First-principles data

Q: What does r2SCAN give for cubic HfO2 (Fm-3m)?
A: The energy per atom referenced to the Pa-3 structure is -68.00 meV atom⁻¹.